DFT results

r2SCAN run on V3Mn2Co (P4/mmm) finished: volume magnetization μ_0M = 0.25 T, spin polarization at E_F = 36 %
r2SCAN run on Al2 Au2 Mg1 (Pmmn) finished: width of the hyperbolic region = 0.00 eV, interband ε_2 averaged over 800–2500 nm = 24